| crystal | symmetry | method | result |
|---|---|---|---|
| AlGa2P3 | P3m1, no. 156 | MS2 | calculated minimum direct energy gap 2.603 eV |
| LuVS6 | Pm | PBE+D3(BJ) | mean atomic volume 18.9 Å³/atom |